Calculated properties

When SnS-structured monolayer SiSe (optimized after seeding polar displacements) is calculated with DFT-PBEsol (remark: not checked against measurements; the polarization's branch is taken from another method; another form is lower than the polar one), the in-plane 2D polarization is 372 pC/m and the mean effective charge of a metal cation over its polar off-centre shift is 6.2 e.